The initial uptake of tricarbonyl(cycloheptatriene)molybdenum after the inhibitor pyridine (100 Pa; a full layer wherever it stays) on clean Mo(110) surface versus an a-SiO2 surface with 4.1 OH groups per nm² (gas-phase precursor at a pressure of 10 Pa) was studied in transition-state theory on rev-vdW-DF2//r2SCAN+rVV10 (no better than guessing on published processes) (remark: this method missed its lab check on sticking probabilities; first steps on ideal surfaces, not a film's selectivity; one patch of a glass that a learned potential made; the limits are for a further step that takes 1 s or no time; the slab has a lower form; this approach missed its lab check on selectivity; uptake on Mo(110) is rough; uptake on SiO2 may be too low), where its lower bound on log10 of the ratio of uptake rates, Mo(110) to SiO2, at 150 °C equals -34.1, its lower bound on log10 of the ratio of uptake rates, Mo(110) to SiO2, at 250 °C equals -27.9, its lower bound on log10 of the ratio of uptake rates, Mo(110) to SiO2, at 350 °C equals -23.7, its upper limit of log10(R_Mo(110)/R_SiO2) for uptake at 150 °C equals -32.3, its upper limit of log10(R_Mo(110)/R_SiO2) for uptake at 250 °C equals -24.1 and its upper limit of log10(R_Mo(110)/R_SiO2) for uptake at 350 °C equals -18.5.